Formula & Symmetry & Method & Result \\
\hline
cubic Ca$_{2}$O$_{6}$PbTi & #225 & MACE-MPA-0 (machine-learned potential) & lowest q = 0 optical phonon frequency ν$_{opt}$ (minus sign if imaginary) -235.7 1/cm \\
tetragonal BCo$_{2}$Ga$_{2}$La & #123 & SCAN+rVV10 & density of states within about 0.2 eV of the Fermi energy 0.415 states/eV per atom; near-E$_{F}$ spin polarization 41.17 %; highest spin moment of any atom 0.912 μ_B \\